First-principles data

We ran r2SCAN meta-GGA on an O atom (bonded to 1 In and 2 Ga at 1.89 to 2.17 Å) in amorphous oxide with a metal composition of In:Ga:Zn = 2:1:1 (melt-quench model no. 5, without defects) (remark: such values missed their lab check; a learned potential made the glass) and found that its nuclear quadrupole coupling constant C_Q of ¹⁷O is 5.74 MHz and its asymmetry parameter η of the electric field gradient tensor is 0.55.

When an O atom (bonded to 3 In; 2.97 Å from the defect) at an O vacancy holding one H (charge +1; as H on metal; the missing O was bonded to 3 In and 1 Zn; nearest metals Zn at 2.0 Å, In at 2.0 Å, In at 2.7 Å, In at 3.1 Å and Ga at 3.3 Å) in a-InGaZnO$_4$ (cooling rate 3 K/ps) is calculated with LAK on r2SCAN geometries (remark: such values missed their lab check; a learned potential made the glass), the nuclear quadrupole coupling constant C_Q of ¹⁷O is 3.48 MHz.